[r2SCAN] La4Ir3Ga16 (P4/mmm, tetragonal): Im ε_inter at ħω = 3 eV = 18, Im ε_inter at ħω = 5 eV = 11
[r2SCAN] La6Rh2IrPt (R3, rhombohedral): Im ε_inter at ħω = 3 eV = 14, Im ε_inter at ħω = 5 eV = 7.9